DFT results

Q: What does r²SCAN on HSE06 geometries give for the silicon–chlorine complex (Si_Zr–Cl_O) in m-zirconia (charge 0, spin 1/2, on the O site with 3 Zr at a mean 2.09 Å, about C1 symmetry, nucleus: Zr with 7 O at 2.07 to 2.27 Å, 3.18 Å from the atom with the most spin) (remark: not checked against measurements; this charge is never the stable one)?
A: The quadrupole interaction constant eQV_zz/h for zirconium-91 is -13.8 MHz.

Task: estimate the GGA-PBEsol result for the band of the in-plane vibration of H bonded to three Ru (mixed with the up-and-down vibration of H bonded to three Ru; the higher in wavenumber of 2 such; 3 modes per cell) at the reacting site after the step SiH3* → SiH2* + H* (earlier: SiH4 dissociates at its bond to H) on bare Ru(0001) (1.0 nm² cell) (remark: not checked against measurements; other bonds also changed, which the equation doesn't show; the product may have lower forms).
Answer: integrated IR absorption intensity per cell, polarised along the surface normal 1.5 km/mol

Q: What does GGA-PBEsol give for the band of the scissor of GeH2 bonded to two Ge (one mode per cell) at the reacting site after the step Ge2H6(g) → Ge2H5* + H* (at the two atoms of one dimer (bare Si and bare Ge)) on H/Si(001)-(2×1) (fully covered apart from the reacting sites) (cell covering 2.4 square nanometres) (remark: the product may have lower forms)?
A: The harmonic vibrational wavenumber ν̃ is 822 cm^-1.

Task: estimate the RPBE//rev-vdW-DF2 result for the C54-TiSi2(111) surface step SiH2I2(a) → SiH2I(a) + I(a) (Si-terminated, 3.7 N(CH3)2/nm² preadsorbed) (1.36 nm² of surface per periodic cell) (remark: it may split as it lands; the layer rearranges into a higher form than its reference, and a lower one may exist; the reactant is unbound in this method, so this means little).
Answer: energy barrier for the surface reaction from the adsorbed initial state 1.55 eV

Task: estimate the r²SCAN+rVV10 result for monoclinic (P21/c) ZrO2 with Al on 12.5% of the cation sites and compensating vacancies on 3.12% of the O sites (clamped to the polar phase's (001) plane at +2% biaxial strain, in its own lowest orientation, one quasi-random Zr28Al4O62 cell) (remark: not checked against measurements).
Answer: pseudocubic short-axis length 5.084 Å, length of the middle pseudocubic axis 5.127 Å and longest edge of the pseudocubic cell 5.348 Å

Q: What does RPBE give for a 2-atom Bi cluster on clean beta-phase Mo2N(001) (lowest-energy isomer identified, without surface reaction) (remark: the same calculation in r2SCAN+rVV10 missed its lab check; a much lower form may have been missed)?
A: The Eb/n relative to isolated adatoms (positive = attractive) is -0.61 eV, the E_detach (one atom to an isolated adatom) is -1.23 eV and the E_bind per atom, free-atom reference (positive = stable) is 2.78 eV.

Q: What does LAK ΔSCF on r²SCAN geometries give for an O atom (neighbours In at 2.06 Å (which has 5 O), In at 2.15 Å (6 O), In at 2.20 Å (6 O), In at 2.36 Å (6 O)) in amorphous In-Ga oxide (In:Ga = 2:1) (defect-free, quenched sample 3) (remark: not checked against measurements; a learned potential made the glass)?
A: The O 1s XPS binding energy shift vs. the mean over O atoms in the defect-free film is 0.27 eV.

Task: estimate the GGA-PBEsol result for F at the coincidence interface of Cu(111) with Ti(0001) (one solute atom per 0.66 nm², matched at 4:3 surface cells, rotated by 30°, Ti strained by -0.6% and -0.6%) (remark: the same calculation in r2SCAN missed its lab check; an idealized interface, with no sites tried inside the Ti; the conductor would break within itself first).
Answer: Rice-Wang embrittlement energy per solute atom, signed negative for embrittlers and positive for cohesion enhancers, solute ending up on the Cu fracture surface 0.12 eV